Calculated properties

r2SCAN molecular dynamics gives the recoil ejection of SiBr from the surface of initially bare Si(100), with buckled dimers (p(2×2)), then modified (added Br: 3.4 per nm²) (kick along the outward normal to the group SiBr as a whole, which has 3 Si-Si bonds to the surface and whose Si lies 2.08 Å below the highest atom, 1.18 nm² cell at 0 K, one trajectory after a recoil of 17.28 eV) a kinetic energy of the SiBr along the normal (at 77.08 fs) of 8.51 eV, a kinetic energy of the SiBr along the normal (at 90.42 fs) of 8.19 eV and a kinetic energy of the SiBr along the normal (at 103.6 fs) of 8.06 eV.
PBEsol ΔSCF on r2SCAN+rVV10 geometries gives a C atom (in C4F4; bonded to 2 F and C, and to O of the surface) of reacted hexafluorobutadiene (split into C4F4 (on Hf and O) and 2 × F (on Hf)) on bare, unpassivated (001) surface of the monoclinic polymorph of HfO$_2$ (coverage 0.95 × 10¹⁴ cm⁻²) (remark: not checked against measurements; the surface is metastable, as it has a lower form; other products may be lower; less sure, as electrons probably drifted into a level that the hole pulls down) a core-level C 1s binding-energy shift (relative to C bonded to 2 F and C in gaseous C4F6) of 0.34 eV.
r2SCAN+rVV10 on rescaled r2SCAN geometries predicts that chlorine at an interstitial site (Cl$_{\mathrm{i}}$) in hexagonal TiB$_2$ (space group P6/mmm, #191) (in 1 bar HCl + 1 bar H$_2$, provided no compound precipitates) (remark: not checked against measurements) has a log10 of the solubility in Cl atoms per host atom (100 °C) of -179.6, a log10 of the solubility in Cl atoms per host atom (400 °C) of -102.1 and a log10 of the solubility in Cl atoms per host atom (800 °C) of -66.1.
DD-r2SCAN + one-dimensional multiphonon theory with HSE06 coupling predicts that a hydrogen–iron defect pair (H$_{\mathrm{i}}$–Fe$_{\mathrm{Ga}}$) in wurtzite GaN (net spin moment: 5 μB for charge +1, 4 μB for charge 0, metastable defect configuration for charge 0) (remark: a lower electronic state was found; from an extrapolated curve; other routes probably dominate; such values missed their lab check badly, and real capture can be far faster) has a direct multiphonon capture cross-section at 300 K (electron capture at charge +1) of 9.2e-17 cm².
r2SCAN on r2SCAN+rVV10 geometries predicts that an F atom (bonded to Ga and In of the surface) of reacted NF3 (split into F2N (on As) and F (on Ga and In)) on bare In$_{0.5}$Ga$_{0.5}$As(110) surface (coverage 0.69 × 10¹⁴ cm⁻²) (remark: the alloy is an ordered stand-in; other products may be lower) has a Bader charge of F (ground state) of -0.79 e, a Bader charge of F (with the core hole, counting its charge) of -0.06 e and an adsorbate's gain of Bader electrons with the core hole (which overstates the charge transfer) of 0.24.
optB88-vdW//rev-vdW-DF2 predicts that the reaction Al(N(CH3)2)2(acac)* → Al(N(CH3)2)(acac)* + N(CH3)2* on Al/Cu-terminated θ-CuAl2(101) (acac: acetylacetonate) (remark: this method puts whole depositions too far uphill) has a reaction energy (each species adsorbed separately) of -0.38 eV.
r2SCAN+rVV10 predicts that the band of the rock of CH3 bonded to Si (the 2nd highest in wavenumber of 3 such; one mode per cell) at the reacting site after the step O-H* + SiMe3(NEt2) → O-SiMe2(NEt2)* + CH4 on amorphous SiO2 with 4.1 OH per nm² (1.5 nm² cell) (remark: such values missed their lab check in r2SCAN+rVV10; one small patch, and a learned potential made the glass; the product may have lower forms) has a harmonic wavenumber of 745 cm-1.
DFT (PBEsol) predicts that the band of the antisymmetric deformation of CH3 bonded to N (the lower in wavenumber of 2 such; 2 modes per cell) at the reacting site before the step NMe2* → MeN=CH2* + H* (earlier: NMe2 is adsorbed alone) on bare Mo(110) (1.1 nm² cell) (remark: not checked against measurements) has an infrared intensity (per cell, field normal to the surface) of 0.0 km/mol.
rev-vdW-DF2 predicts that the reaction Ir(C2H4)2(acac)* → Ir(C2H4)2* + acac* on Ir(211) precovered with 2.2 Si per nm² (1.82 nm² cell, acac: acetylacetonate) has a Ir-O distance in the transition state (breaking bond) of 3.11 Å, a magnitude of the transition state's imaginary frequency (rigid slab) of 45 cm-1, a net Bader charge on the adsorbate in the transition state of -0.78 e and a zero-point correction to the forward barrier of -0.08 eV.
DFT (PBEsol) predicts that the open [11-2] step on the (111) surface of NiSi$_2$ (structure fluorite, unreconstructed, terrace termination whole Si-Ni-Si layer, step height one layer, vicinal plane (597), terrace width 13.3 Å, edge termination lowest in energy in PBEsol at midway chemical potentials, minimum-coordination atom Si (5 neighbours), stoichiometric, mean over Si sites with 6 neighbours inside 2.80 Å) has an outward displacement from the bulk site (normal to the vicinal surface) of -0.12 Å and a mean change in its bond lengths from the bulk of -2.0 %.
r2SCAN+rVV10 gives Ca-Sn codoped zincblende AlN with 4.17% and 4.17% of the cations replaced, respectively (unstressed, disorder represented by a single Al$_{44}$Ca$_2$Sn$_2$N$_{48}$ quasirandom cell) a mean Bader charge of Al of 2.49 e, a mean Bader charge of Sn of 1.98 e, a mean Bader charge of Ca of 1.40 e and a mean Bader charge of N of -2.42 e.
TASK gives an As vacancy near the interface of Al2O3 on In0.5Ga0.5As(110) (7.1 Å into the In0.5Ga0.5As from interface 1, the upper (110) face of In0.5Ga0.5As against Al2O3, at a site bonded to 2 Ga + 2 In) (remark: one site in one model; a metastable level in HSE06; the same calculation in HSE06 missed its lab check) a transition level above valence band of In0.5Ga0.5As (+1/0) of 0.58 eV and a transition level above valence band of In0.5Ga0.5As (0/-1) of 0.27 eV.
a mean-field microkinetic model on r2SCAN+rVV10//rev-vdW-DF2 (worse than guessing on published processes) predicts that thermal Ti(C$_6$H$_6$)$_2$/Si$_3$H$_8$ ALD of TiSi$_2$ on C54-TiSi$_2$(131) with Si/Ti termination (a < b < c setting) (doses: 10 Pa for 2 s then 100 Pa for 10 s, with 5 s purges) (remark: this model missed its lab check; the model has no sink for the precursor's carbon, so any that stays limits growth; saturation is unsure, as dense layers rebuild the surface; no growth of TiSi2, with solid SiC favoured; that may be false, as this functional puts deposition too far uphill) has a net Si growth per cycle (400 °C) of 0.00 atoms/nm² and a net Ti growth per cycle (400 °C) of 0.00 atoms/nm².
PBE0-D3(BJ)/SMD//B3LYP-D4 gives Si–H bond cleavage in SiH(OH)$_2$-H by HF in aqueous solution (with 3 extra explicit water molecules and 1 M etchant, via an associative route) (remark: this method missed its lab check; the change with temperature is unreliable) a log10 of the Eyring rate per bond in s⁻¹ (80 °C, 1 mol/L of etchant) of 2.6.
r2SCAN meta-GGA gives C_O-H complex near the a-Al$_2$O$_3$/a-In$_3$GaZn$_2$O$_8$ interface (2.3 Å deep in a-In$_3$GaZn$_2$O$_8$, measured from interface 1) (remark: one site in one model; one charge is only metastable; the glass itself may hold the carrier; the passivant doesn't stay bonded at the defect; includes a wider rearrangement of the stack; an unsure charge correction; the same calculation in HSE06 missed its lab check) a transition level above valence band of amorphous In3GaZn2O8 (+5/-1) of 1.77 eV.
LAK on r2SCAN geometries gives an In atom (bonded to 5 O; to 4 O without the defect; 2.58 Å from the defect) at interstitial H (charge +1; as a hydroxyl; nearest metals In at 2.6 Å, In at 2.6 Å, In at 3.0 Å, In at 3.4 Å and In at 3.4 Å) in amorphous In-Ga oxide (In:Ga = 1:1) (remark: such values missed their lab check, which had only other elements; a learned potential made the glass) a quadrupole coupling C_Q of ¹¹⁵In of -329 MHz.
transition-state theory on rev-vdW-DF2//r2SCAN+rVV10 predicts that the ligand transfer F* + SiH2Cl2 → Cl* + SiH2FCl, which hands Cl to a top Ga atom (originally bonded to 3 F and 2 O) on fluorinated β-phase Ga$_2$O$_3$(010) with 11.6 F per square nanometre (1.37 nm² supercell) (remark: r2SCAN+rVV10 missed its lab check on barriers; a lower path may exist; the surface is metastable, as it has a lower form) has a log10 of the rate of crossing the barrier in s⁻¹ (from the gas at 1 Torr, per free site, 250 °C) of 4.2, a log10 of the rate of crossing the barrier in s⁻¹ (from the gas at 1 Torr, per free site, 350 °C) of 3.5, a log10 of the rate constant of crossing the barrier in s⁻¹ (from the adsorbed state, 150 °C) of 11.9, a log10 of the rate constant of crossing the barrier in s⁻¹ (from the adsorbed state, 250 °C) of 12.1 and a log10 of the rate constant of crossing the barrier in s⁻¹ (from the adsorbed state, 350 °C) of 12.2.
ωB97X-D3(BJ) gives the gas-phase oxidative addition IrCp + NH3 → IrH(NH2)Cp a N-H distance (broken bond, in the product) of 2.33 Å, a N-H Mayer bond order (broken bond, in the product) of 0.02, a Ir-N distance (new bond in the product) of 1.89 Å, a Ir-N Mayer bond order (new bond in the product) of 1.22, a Ir-H distance (new bond in the product) of 1.60 Å and a Ir-H Mayer bond order (new bond in the product) of 0.93.
ωB97X-D3(BJ) predicts that the gas-phase reaction MoHCl$_4$ + H$_2$ → MoH$_2$Cl$_3$ + HCl has a Mo-H distance (new bond in the first product) of 1.64 Å, a Mo-H Mayer bond order (new bond in the first product) of 0.83, a Hirshfeld charge on the Mo in the first product of 0.56 e, a H-Cl distance (new bond in the second product) of 1.28 Å and a H-Cl Mayer bond order (new bond in the second product) of 0.99.
r2SCAN+rVV10 predicts that a surface Ti atom (bonded to 9 Ti, and to Cl and W of the adsorbate; 0.1 Å above the adsorbate-free surface's top heavy atom; one of 2 alike) beside the adsorbed product of the step WCl5 → WCl4* + Cl* on bare (0001)-oriented titanium surface (coverage 0.84 × 10¹⁴ cm⁻²) (remark: the product may have lower forms) has a shortest bond length Ti-Ti of 2.68 Å, a longest bond length Ti-Ti of 3.04 Å, a bond length Ti-Cl (to the adsorbate) of 2.45 Å and a bond length Ti-W (to the adsorbate) of 3.24 Å.
ωB97M-V/C-PCM//B3LYP-D4 predicts that Si–N scission by H$_3$PO$_4$(aq) at SiF$_2$-NH in cyclo-SiF$_2$NH(SiH$_2$NH) (Si3N4 cluster model) (with 3 extra explicit water molecules and 1 M etchant, via an associative route) (remark: this method missed its lab check; the change with temperature is unreliable; ωB97M-V's Si-N barriers are far below those from measured etch rates) has a log10 of the Eyring rate per bond in s⁻¹ (80 °C, 1 mol/L of etchant) of 6.1 and a log10 of the Eyring rate per bond in s⁻¹ (160 °C, 1 mol/L of etchant) of 5.7.
r2SCAN with HSE06 band edges gives aluminum-site lithium (LiAl) in cubic ordered AlSb$_{0.125}$As$_{0.875}$ (space group F-43m, #216) (ordered alloy, 16e site, 4 As neighbours at a mean 2.48 Å, pure elements as reservoirs) (remark: not checked against measurements) a formation energy with Fermi level in mid gap of 1.33 eV and a most stable charge with Fermi level in mid gap of -2 e.
HSE06 ΔSCF on r2SCAN geometries gives a Ga atom (neighbours O at 1.84, 1.86, 1.88 and 1.88 Å; nearest metal Zn at 2.95 Å) in non-crystalline Ga-Zn oxide of metal composition Ga:Zn = 1:5 (quenched sample no. 4, free of defects) (remark: not checked against measurements; a learned potential made the glass) a core-level Ga 2p binding-energy shift (relative to its element's mean in the defect-free film) of 0.17 eV.
HSE06 hybrid DFT predicts that interstitial Ta in alpha-Al2O3 (space group R-3c) (charge +1, spin 1, about S6 symmetry) has a net spin on all the Al atoms of 0.13 electrons, a net spin on all the O atoms of 0.55 electrons and a net spin on all the Ta atoms of 1.31 electrons.
LAK on r2SCAN geometries gives an O atom (bonded to 2 In and 2 Zn; 2.96 Å from the defect) at interstitial H (charge +1; as a hydroxyl; nearest metals Zn at 2.4 Å, Zn at 2.4 Å, In at 2.5 Å, In at 2.6 Å and In at 2.7 Å) in amorphous In-Ga-Zn oxide (In:Ga:Zn = 2:1:3) (remark: such values missed their lab check; a learned potential made the glass) a quadrupole coupling C_Q of ¹⁷O of 3.82 MHz.
DD-PBE0 on HSE06 geometries gives an oxygen–titanium defect pair (O$_{\mathrm{i}}$–Ti$_{\mathrm{Si}}$) in 4H-SiC (4H polytype, charge -1, spin 1/2, on the quasi-cubic site of Si, about Cs symmetry, nucleus: Si with 4 C at 1.87 to 1.89 Å, 5.21 Å from the atom with the most spin) (remark: this charge is never the stable one; sensitive to the k-mesh; rough, as it's sensitive to the k-mesh; the isotropic part lacks core polarization) an isotropic ²⁹Si hyperfine coupling a of -13.5 MHz and an axial ²⁹Si hyperfine coupling b (A∥ = a + 2b) of -0.68 MHz.
HSE06 on r2SCAN+rVV10 geometries gives antipolar o-ZrO$_2$ (Pbca) with 3.12% Be cation substitution compensated by 1.56% vacancies on the O sublattice (epitaxially strained to the (111) plane of the polar phase at 0% biaxial strain, in its own lowest-energy orientation, single Zr$_{31}$BeO$_{63}$ SQS) (remark: not checked against measurements) a highest filled level relative to the polar Pca21 film's (aligned at the anions) of -0.04 eV and a lowest empty level relative to the polar Pca21 film's (aligned at the anions) of 0.13 eV.
HSE06 on r2SCAN geometries predicts that an O atom (bonded to 1 In, 1 Ga and 2 Zn; 3.49 Å from the defect) at interstitial H (charge +1; as a hydroxyl; nearest metals Zn at 2.2 Å, Zn at 2.4 Å, Ga at 2.4 Å, In at 2.7 Å and Zn at 2.8 Å) in In-Ga-Zn oxide (amorphous, 1:3:6 metal atomic ratio) (remark: such values missed their lab check; a learned potential made the glass) has a quadrupole coupling C_Q of ¹⁷O of 2.86 MHz.
binary-encounter-Bethe (BEB) theory on G0W0 levels//ωB97X-D3(BJ) gives gaseous AlH2F (name: fluorodihydridoaluminium) (remark: not checked against measurements) a total electron-impact ionization cross section at 12 eV of 0.0114 Å², a total electron-impact ionization cross section at 15 eV of 0.412 Å², a total electron-impact ionization cross section at 20 eV of 1.53 Å², a total electron-impact ionization cross section at 30 eV of 3.10 Å², a total electron-impact ionization cross section at 50 eV of 4.32 Å² and a total electron-impact ionization cross section at 70 eV of 4.62 Å².
DFT (PBEsol) gives 3-atom Pd cluster on the Al(111) surface (lowest-energy isomer identified, without surface reaction) (remark: the same calculation in r2SCAN+rVV10 missed its lab check) a binding energy per atom against isolated adatoms (positive if bound) of 0.17 eV, an energy to detach one atom as an isolated adatom of 0.32 eV, an energy per atom relative to the bulk metal of -0.40 eV and a binding energy per atom against free atoms (positive if bound) of 4.84 eV.
BEEF-vdW on rev-vdW-DF2 geometries gives an ordered monolayer of the phosphonic acid C11H26NO3P (R-PO(OH)2 → RPO3H* + H*, R = 11-aminoundecyl, H* on a surface anion) on WO$_3$(001) (monoclinic, clean surface) (areal density 3.69 nm⁻², 2-molecule supercell) (remark: not checked against measurements; protons moved, so the layer isn't quite the equation's product) a reaction energy per molecule (from the uncoated surface and the gas, negative if favourable) of -2.04 eV.
PBEsol on HSE06 geometries predicts that Co on Al's site in wurtzite AlN (space group P63mc) (charge -2, spin 1, about C1 symmetry, nucleus: N with 3 Al at 1.81 to 1.82 Å and 1 Co at 2.11 Å, 2.11 Å from the atom with the most spin) (remark: the sign means little, as η is near 1) has a quadrupole coupling eQVzz/h of ¹⁴N of -0.52 MHz.